Simulation summary

Calculations on interstitial H (charge +1; 4.1 Å into the amorphous SiO2 from the interface; nearest its centre are H at 0.0 Å, O at 1.0 Å and O at 1.5 Å) in a stack of amorphous SiO2 on amorphous InGaZnO4 with PBEsol on HSE06 geometries (remark: atoms' shifts narrowly missed their lab check; one small model of the interface) yield an initial-state O 1s XPS shift produced by the defect at a single atomic site 1.0 Å from its center of 2.93 eV, an initial-state O 1s XPS shift produced by the defect at a single atomic site 1.5 Å from its center of 1.72 eV, an initial-state Si 2p XPS shift produced by the defect at a single atomic site 2.3 Å from its center of 1.35 eV, an initial-state Si 2p XPS shift produced by the defect at a single atomic site 2.4 Å from its center of 1.13 eV, a defect-induced O 1s core-level binding energy shift (initial-state approximation, single atom at 2.5 Å from the defect centre, lower-valued of 2 groups there) of 0.77 eV and an initial-state contribution to the defect-induced O 1s binding-energy shift ΔE_B of an individual atom 2.5 Å from the defect center (algebraically higher of 2 distinct shifts at that distance) of 1.15 eV. With PBEsol on HSE06 geometries, we obtain for Al on Ga's site with added H (charge +1; 1.4 Å into the amorphous InGa3Zn2O8 from the interface; nearest its centre are Al at 1.6 Å, H at 1.6 Å and O at 1.8 Å) in a stack of amorphous InGa3Zn2O8 with an amorphous HfO2 overlayer (remark: atoms' shifts narrowly missed their lab check; one small model of the interface) an initial-state O 1s XPS shift produced by the defect at a single atomic site 3.0 Å from its center of 0.01 eV, an initial-state O 1s XPS shift produced by the defect at a single atomic site 3.1 Å from its center of 0.13 eV, an initial-state O 1s XPS shift produced by the defect at a single atomic site 3.3 Å from its center of -0.07 eV, an initial-state Ga 2p XPS shift produced by the defect at a single atomic site 3.4 Å from its center of 0.36 eV, an initial-state O 1s XPS shift produced by the defect at a single atomic site 3.4 Å from its center of 0.43 eV and an initial-state Zn 2p XPS shift produced by the defect at a single atomic site 3.6 Å from its center of 1.17 eV. Calculations on interstitial H (charge +1; 0.5 Å into the amorphous SiO2 from the interface; nearest its centre are H at 0.0 Å, O at 1.0 Å and O at 2.2 Å) in a stack of m-HfO2(001)/a-SiO2 heterostructure with PBEsol on HSE06 geometries (remark: atoms' shifts narrowly missed their lab check; one small model of the interface) yield an initial-state O 1s XPS shift produced by the defect at a single atomic site 3.4 Å from its center of 0.34 eV and an initial-state Hf 4f XPS shift produced by the defect at a single atomic site 3.4 Å from its center of 0.33 eV.